Calculated properties

Q: What does optB88-vdW//r2SCAN+rVV10 give for RuO4 adsorbed on a full inhibitor layer of methanethiol (bound by MeSH → CH3S* + ½ H2; 6.3 per nm²) on clean Ru(0001) surface (1.57 nm² supercell) (remark: not checked against measurements; the adsorbed precursor is ionized, so this holds only at about one per cell)?
A: The molecular adsorption energy (negative if bound) is -1.32 eV.

Task: estimate the rev-vdW-DF2//r2SCAN+rVV10 result for GeH4 adsorbed on methylated a-SiO₂ (SiOCH model) with 2.8 Si-CH₃ and 1.4 OH per nm² (1.45 nm² supercell) (remark: not checked against measurements; one patch of a glass that a learned potential made; the slab may have a lower form).
Answer: molecular adsorption energy (negative if bound) -0.29 eV

Q: What does ωB97M-V//r2SCAN+rVV10 give for Mo(CO)6 adsorbed on a full inhibitor layer of iodoethane (bound by EtI + H* → C2H5* + HI; 4.5 per nm²), less one molecule per cell, on non-crystalline Al₂O₃ with 7.2 surface OH groups per square nanometer (1.11 nm² supercell) (remark: not checked against measurements; one patch of a glass that a learned potential made; the slab has a lower form)?
A: The molecular adsorption energy (negative if bound) is -0.65 eV.

Task: estimate the r2SCAN+rVV10 result for HfCl4 adsorbed on a full inhibitor layer of diethyl sulfide (bound by Et2S → C2H5S* + C2H5*; 2.7 per nm²) on clean W(110) surface (1.48 nm² supercell) (remark: not checked against measurements).
Answer: molecular adsorption energy (negative if bound) -0.51 eV

Q: What does rev-vdW-DF2//r2SCAN+rVV10 give for RuO4 adsorbed on a full inhibitor layer of pivalic acid (bound by tBuCOOH → C5H9O2* + ½ H2; 3.9 per nm²) on bare TiN(100) (1.78 nm² cell) (remark: not checked against measurements; its electronic state is in doubt; the adsorbed precursor is ionized, so this holds only at about one per cell; the reference layer relaxed to a lower form)?
A: The molecular adsorption energy (negative if bound) is -0.89 eV.

Q: What does optB88-vdW//r2SCAN+rVV10 give for tetrakis(tert-butoxo)hafnium adsorbed on a full inhibitor layer of butylphosphonic acid (bound by BuPO3H2 → PC4H10O3* + ½ H2; 5.4 per nm²) on clean Cu(111) surface (1.48 nm² supercell) (remark: not checked against measurements)?
A: The molecular adsorption energy (negative if bound) is -0.92 eV.

Q: What does optB88-vdW//r2SCAN+rVV10 give for bis(ethylcyclopentadienyl)ruthenium adsorbed on a full inhibitor layer of ethanol (bound by EtOH → C2H5O* + ½ H2; 5.4 per nm²), less one molecule per cell, on clean Co(0001) surface (1.47 nm² supercell) (remark: not checked against measurements; the reference layer relaxed to a lower form)?
A: The molecular adsorption energy (negative if bound) is -0.77 eV.

Task: estimate the rev-vdW-DF2//r2SCAN+rVV10 result for Mo(C6H6)2 adsorbed on a full inhibitor layer of acetic acid (bound by AcOH + NH2* → C2H3O2* + NH3; 4.3 per nm²) on amorphous Si3N4 with 4.3 NH2 and 4.3 NH per nm² (1.16 nm² cell) (remark: not checked against measurements; a structure isn't fully relaxed; one patch of a glass that a learned potential made; the slab has a lower form).
Answer: molecular adsorption energy (negative if bound) -0.63 eV